HSE06@PBE run on Ga₈S₃Se₅ [P3m1, No. 156], -3% biaxial strain in the (0001) plane finished: calculated band gap = 2.09 eV
GGA-PBE run on LiNZn [F4̄3m, No. 216] finished: hole mass (harmonic mean over directions) = 0.214 m_e, shear modulus (Hill average) = 83.74 GPa, Young's modulus (Hill average) = 201.7 GPa, elastic constant C11 = 268.5 GPa, elastic constant C12 = 36.39 GPa
GGA-PBEsol run on AgF₄Fe [Cmmm, No. 65], -0.5% uniaxial strain along [100] finished: magnetic moment = 0.00 μB/atom
PET-OMat-S (machine-learned potential) run on Co₉MoTa₂ [R3̄m, No. 166], +1.6% uniaxial strain along [0001] finished: volume = 11.9 Å³/atom